First-principles data

According to r²SCAN+rVV10, a film of SrO2(001) on Hf2N2S(01-11) has a work of separation of 0.96 J/m², a shortest distance across of 2.42 Å and an interface dipole of -2.13 eV.
At the r²SCAN level, Mo3Ni/amorphous HfO2 (remark: a learned potential made the glass) shows a work function of the parted electrode of 4.167 eV and a unrelaxed work of separation of 2.417 J/m².